ScMn₂Al₄ (space group I4/mmm, No. 139) by r²SCAN => enthalpy of formation -0.35 eV atom⁻¹